When ordered Cd0.25Zn0.75O (Pm) (+1.5% (001) biaxial strain) is calculated with DFT-r2SCAN (remark: doubtful: it includes the strain energy of another functional's geometry), the elastic strain energy is 10.01 meV atom⁻¹.
When Ga2PAs (Cm) (+1.6% uniaxial strain along [001], other dimensions held) is calculated with GFN1-xTB (tight binding), the elastic strain energy is 1.910 meV atom⁻¹ and the applied uniaxial stress (σ > 0 for tension) is 1.632 GPa.
We ran PBEsol+D3 on AlBiO3 (R-3) (+1.2% (0001) biaxial strain) (remark: doubtful: it relaxed to a cell whose proportions differ from the given one's by over 8%) and found that its elastic strain energy is 1.776 meV atom⁻¹ and its mean in-plane normal stress in the tension-positive convention is 1.784 GPa.
When vacancy-ordered double perovskite Cs2SnCl6 (-2% (001) biaxial strain) is calculated with CHGNet 0.3.0 (machine-learned potential), the elastic strain energy is 0.906 meV atom⁻¹ and the mean in-plane normal stress in the tension-positive convention is -0.224 GPa.
When Au2CuSn3 (Cmc21) (+1% (001) biaxial strain) is calculated with PET-OMAD-S (machine-learned potential), the elastic strain energy is 1.721 meV atom⁻¹ and the mean in-plane normal stress in the tension-positive convention is 1.299 GPa.
We ran Stillinger-Weber (force field) on Cd3ZnS2Se2 (R3m) (+3% (11-20) biaxial strain) and found that its elastic strain energy is 16.65 meV atom⁻¹ and its mean in-plane normal stress in the tension-positive convention is 3.428 GPa.
When monoclinic ZrO2 (+2.4% shear deformation between [010] and [001]) is calculated with DFT-PBE, the elastic strain energy is 1.675 meV atom⁻¹ and the shear component of the stress tensor is 1.853 GPa.
We ran DFT-PBE on ordered In0.5Ga0.5P (P3m1) (-1% [1-100] uniaxial strain) and found that its elastic strain energy is 0.767 meV atom⁻¹ and its applied uniaxial stress (σ > 0 for tension) is -0.997 GPa.
When Nb4AlC3 MAX phase (-0.75% (11-20) biaxial strain) is calculated with PET-OMAD-S (machine-learned potential), the elastic strain energy is 1.690 meV atom⁻¹ and the mean in-plane normal stress in the tension-positive convention is -2.830 GPa.
When AlAs (-3% (001) biaxial strain) is calculated with GFN1-xTB (tight binding), the elastic strain energy is 10.44 meV atom⁻¹ and the mean in-plane normal stress in the tension-positive convention is -2.708 GPa.
We ran SevenNet-l3i5 (machine-learned potential) on Lu4AlNbO10 (Cc) (under biaxial strain of -3.6% in the (100) plane, other dimensions fixed) and found that its elastic strain energy is 13.83 meV atom⁻¹ and its mean in-plane normal stress in the tension-positive convention is -2.030 GPa.
We ran CHGNet 0.3.0 (machine-learned potential) on MnZn3 (P63/mmc) (+1% uniaxial strain along [1-100]) and found that its elastic strain energy is 0.121 meV atom⁻¹ and its applied uniaxial stress (σ > 0 for tension) is 0.298 GPa.
We ran SevenNet-0 (machine-learned potential) on HfVO4 (Cmmm) (uniaxial [100] strain of +1.6%, laterally clamped) and found that its elastic strain energy is 3.670 meV atom⁻¹ and its applied uniaxial stress (σ > 0 for tension) is 6.172 GPa.
We ran DFT-r2SCAN on alpha-CsSnI3 (Pm-3m) (-1.6% [001] uniaxial strain) and found that its elastic strain energy is 1.681 meV atom⁻¹ and its applied uniaxial stress (σ > 0 for tension) is -0.712 GPa.
We ran SevenNet-0 (machine-learned potential) on Pt3Ge2 (Cmcm) (-1.2% [010] uniaxial strain) and found that its elastic strain energy is 0.780 meV atom⁻¹ and its applied uniaxial stress (σ > 0 for tension) is -1.264 GPa.
We ran PBE+D3(BJ) on Tl4Ga4S3Se5 (P3m1) (+2% biaxial strain in the (0001) plane, other dimensions held) and found that its elastic strain energy is 5.111 meV atom⁻¹ and its mean in-plane normal stress in the tension-positive convention is 1.609 GPa.
When CoNiGeSi (P4mm) (+3% (100) biaxial strain) is calculated with PET-OMat-S (machine-learned potential), the elastic strain energy is 7.647 meV atom⁻¹ and the mean in-plane normal stress in the tension-positive convention is 3.405 GPa.
We ran DFT-PBE on InPS4 (I-4) (+2% uniaxial strain along [100]) and found that its elastic strain energy is 0.580 meV atom⁻¹ and its applied uniaxial stress (σ > 0 for tension) is 0.408 GPa.
We ran PET-OMat-S (machine-learned potential) on TiHf2NbC4 (C2/m) (+1.6% (100) biaxial strain) and found that its elastic strain energy is 9.082 meV atom⁻¹ and its mean in-plane normal stress in the tension-positive convention is 7.625 GPa.
When a sheet of SnPtS2Se2 (+2.4% biaxial strain in its plane) is calculated with RPBE (remark: doubtful: it includes the strain energy of another functional's geometry), the elastic strain energy is 3.057 meV atom⁻¹.
When a sheet of BiSbSe3 (uniaxially strained by -2% along a shortest lattice vector) is calculated with DFT-PBEsol, the elastic strain energy is 2.525 meV atom⁻¹ and the uniaxial stress (tension positive) is -1.356 N/m.
When 2H delafossite CuInO2 (+3.6% (0001) biaxial strain) is calculated with PBE+D3(BJ), the elastic strain energy is 18.25 meV atom⁻¹ and the mean in-plane normal stress in the tension-positive convention is 5.468 GPa.
We ran SevenNet-l3i5 (machine-learned potential) on Cu6AlGe (Pmm2) (under biaxial strain of +2% in the (100) plane, other dimensions fixed) and found that its elastic strain energy is 8.433 meV atom⁻¹ and its mean in-plane normal stress in the tension-positive convention is 5.078 GPa.
When 4H-SiC (-0.5% [0001] uniaxial strain) is calculated with DFT-r2SCAN, the elastic strain energy is 0.478 meV atom⁻¹ and the applied uniaxial stress (σ > 0 for tension) is -2.878 GPa.
When Sc2Ti2O7 (C2/m) (+0.75% uniaxial strain along [100]) is calculated with DFT-PBEsol, the elastic strain energy is 0.382 meV atom⁻¹ and the applied uniaxial stress (σ > 0 for tension) is 1.315 GPa.
When Te2As2S (C2/m) (-1.2% biaxial strain in the (100) plane) is calculated with PBE+D3(BJ), the elastic strain energy is 2.557 meV atom⁻¹ and the mean in-plane normal stress in the tension-positive convention is -1.280 GPa.
We ran DFT-PBE on MgCd5S3Se3 (P3m1) (-1.5% biaxial strain in the (0001) plane, other dimensions held) and found that its elastic strain energy is 5.124 meV atom⁻¹ and its mean in-plane normal stress in the tension-positive convention is -1.793 GPa.
We ran SevenNet-l3i5 (machine-learned potential) on tetragonal Ru2Si3 (P-4c2) (+0.75% (001) biaxial strain) and found that its elastic strain energy is 1.441 meV atom⁻¹ and its mean in-plane normal stress in the tension-positive convention is 2.251 GPa.
We ran r²SCAN+D3(BJ) on Mg2SSe (P-4m2) (+1.6% uniaxial strain along [001]) and found that its elastic strain energy is 0.561 meV atom⁻¹ and its applied uniaxial stress (σ > 0 for tension) is 0.487 GPa.
We ran DFT-PBEsol on Y6InAlN8 (C2/m) (+1.5% [100] uniaxial strain) and found that its elastic strain energy is 2.792 meV atom⁻¹ and its applied uniaxial stress (σ > 0 for tension) is 4.492 GPa.
We ran PBE+D3(BJ) on ordered GaTe0.5Se0.5 (R3m) (-0.75% (0001) biaxial strain) and found that its elastic strain energy is 1.008 meV atom⁻¹ and its mean in-plane normal stress in the tension-positive convention is -0.712 GPa.
When MnFeCo6 (P4/mmm) (uniaxial [110] strain of -2.4%, laterally clamped) is calculated with MACE-MPA-0 (machine-learned potential), the elastic strain energy is 5.759 meV atom⁻¹ and the applied uniaxial stress (σ > 0 for tension) is -7.197 GPa.